Calculated properties

Crystal, Symmetry, Case, Functional, Remark, DOS within ~0.2 eV of EF [states/eV per atom]
GaNi₂Sb, Pmn2₁, -, GGA-PBEsol, -, 0.312
Nb₂GeS, Imm2, "(010) slab, 6.9 Å slab", optB86b-vdW, -, 0.500
Sn₂CuAu, Imm2, "(010) slab, 5.3 Å slab", GGA-PBE, -, 0.640
η-Sn₄Au, Ccce, "(001) slab, 6.5 Å slab", GGA-PBEsol, doubtful, 0.561